Within PBE, NbZrO4 (Pc) is found to have a mean distance d_avg of the 7 nearest atoms from the Nb site of 2.118 Å.
Within PBEsol, Nb3IrSi4 (Pm, No. 6) is found to have a mean distance d_avg of the 7 nearest atoms from the Nb site of 2.635 Å.